Simulation summary

1. amorphous InGaZnO4 of low density (5.24 g/cm³), Ga atom (bonded to 4 O; 3.48 Å from the defect) at interstitial H (charge -1; as H on metal; nearest metals In at 1.7 Å, Ga at 3.1 Å, Ga at 3.5 Å, Zn at 3.7 Å and Ga at 3.7 Å): r2SCAN (remark: such values missed their lab check; a learned potential made the glass; usually not the lowest form at this charge) nuclear quadrupole coupling constant C_Q of ⁷¹Ga 15.0 MHz, EFG asymmetry parameter η 0.36
2. non-crystalline In–Ga–Zn oxide with [In]:[Ga]:[Zn] = 2:2:1, Ga atom (bonded to 4 O; to 5 O without the defect; 3.85 Å from the defect) at interstitial H (charge +1; as a hydroxyl; nearest metals Ga at 2.3 Å, Ga at 2.4 Å, Ga at 2.6 Å, Zn at 2.7 Å and In at 2.7 Å): LAK on r²SCAN geometries (remark: such values missed their lab check; a learned potential made the glass; the sign means little, as η is near 1) nuclear quadrupole coupling constant C_Q of ⁷¹Ga 14.6 MHz
3. amorphous In-Ga-Zn oxide (In:Ga:Zn = 1:2:1), Ga atom (bonded to 4 O at 1.81 to 1.90 Å), defect-free, quenched sample 3: r²SCAN with semicore states (remark: such values missed their lab check; a learned potential made the glass) nuclear quadrupole coupling constant C_Q of ⁷¹Ga -28.2 MHz
4. amorphous Ga-Zn oxide (Ga:Zn = 2:1), Ga atom (bonded to 4 O; 3.33 Å from the defect) at an O vacancy holding one H (charge -1; as H on metal; the missing O was bonded to 2 Ga and 1 Zn; nearest metals Ga at 1.4 Å, Zn at 1.5 Å, Ga at 2.1 Å, Zn at 3.1 Å and Ga at 3.3 Å): LAK on r²SCAN geometries (remark: such values missed their lab check; a learned potential made the glass; metals trap two of the electrons, and in HSE06 such forms are almost never as stable as charge +1; the sign means little, as η is near 1) nuclear quadrupole coupling constant C_Q of ⁷¹Ga -13.6 MHz
5. amorphous oxide of In and Ga in the atomic ratio 3:1, Ga atom (bonded to 5 O; 2.66 Å from the defect) at an O vacancy holding two H (charge +2; as one H on metal and a hydroxyl; the missing O was bonded to 1 In and 2 Ga; nearest metals In at 1.8 Å, Ga at 1.8 Å, Ga at 2.7 Å, Ga at 2.9 Å and Ga at 3.5 Å): LAK on r²SCAN geometries (remark: such values missed their lab check; a learned potential made the glass) nuclear quadrupole coupling constant C_Q of ⁷¹Ga 14.1 MHz
6. amorphous oxide of In and Ga in the atomic ratio 2:1, Ga atom (bonded to 4 O; 2.50 Å from the defect) at interstitial H (charge -1; as H on metal; nearest metals In at 1.9 Å, In at 1.9 Å, Ga at 2.5 Å, Ga at 2.6 Å and In at 3.2 Å): LAK on r²SCAN geometries (remark: such values missed their lab check; a learned potential made the glass; usually not the lowest form at this charge; includes a lasting rearrangement of the glass) nuclear quadrupole coupling constant C_Q of ⁷¹Ga 30.9 MHz
7. non-crystalline In–Ga–Zn oxide with [In]:[Ga]:[Zn] = 4:2:3, Ga atom (bonded to 4 O; to 5 O without the defect; 2.92 Å from the defect) at an O vacancy (charge +2; the missing O was bonded to 3 In and 1 Ga; nearest metals In at 2.0 Å, In at 2.4 Å, In at 2.7 Å, Ga at 2.9 Å and In at 3.2 Å): HSE06 on r²SCAN geometries (remark: such values missed their lab check; a learned potential made the glass; the sign means little, as η is near 1) nuclear quadrupole coupling constant C_Q of ⁷¹Ga -14.7 MHz
8. amorphous oxide of In and Ga in the atomic ratio 1:5, Ga atom (bonded to 4 O; 3.88 Å from the defect) at an O vacancy holding one H (charge -1; as H on metal; the missing O was bonded to 3 Ga; nearest metals Ga at 2.1 Å, Ga at 2.2 Å, Ga at 2.3 Å, Ga at 3.1 Å and Ga at 3.7 Å): r2SCAN (remark: such values missed their lab check; a learned potential made the glass; metals trap two of the electrons, and in HSE06 such forms are almost never as stable as charge +1; includes a lasting rearrangement of the glass) nuclear quadrupole coupling constant C_Q of ⁷¹Ga 11.9 MHz, EFG asymmetry parameter η 0.20
9. non-crystalline In–Ga–Zn oxide with [In]:[Ga]:[Zn] = 5:1:6, Ga atom (bonded to 4 O at 1.80 to 1.85 Å), pristine, quenched model 2: r²SCAN with semicore states (remark: such values missed their lab check; a learned potential made the glass) nuclear quadrupole coupling constant C_Q of ⁷¹Ga 10.6 MHz
10. amorphous oxide of Ga and Zn in the atomic ratio 1:1, Ga atom (bonded to 4 O; 3.93 Å from the defect) at an O vacancy (charge +2; the missing O was bonded to 1 Ga and 3 Zn; nearest metals Ga at 2.1 Å, Zn at 2.2 Å, Zn at 2.2 Å, Zn at 2.2 Å and Ga at 3.0 Å): HSE06 on r²SCAN geometries (remark: such values missed their lab check; a learned potential made the glass; includes a lasting rearrangement of the glass) nuclear quadrupole coupling constant C_Q of ⁷¹Ga -14.5 MHz
11. amorphous oxide of Ga and Zn in the atomic ratio 1:2, Ga atom (bonded to 4 O; 2.83 Å from the defect) at interstitial H (charge -1; as H on metal; nearest metals Zn at 1.6 Å, Zn at 1.8 Å, Ga at 2.8 Å, Ga at 2.9 Å and Ga at 3.1 Å): LAK on r²SCAN geometries (remark: such values missed their lab check; a learned potential made the glass; usually not the lowest form at this charge) nuclear quadrupole coupling constant C_Q of ⁷¹Ga 27.4 MHz
12. amorphous oxide of Ga and Zn in the atomic ratio 5:1, Ga atom (bonded to 5 O; 2.56 Å from the defect) at interstitial H (charge +1; as a hydroxyl; nearest metals Ga at 2.5 Å, Ga at 2.5 Å, Zn at 2.5 Å, Zn at 2.5 Å and Ga at 2.6 Å): HSE06 on r²SCAN geometries (remark: such values missed their lab check; a learned potential made the glass; includes a lasting rearrangement of the glass) nuclear quadrupole coupling constant C_Q of ⁷¹Ga -18.5 MHz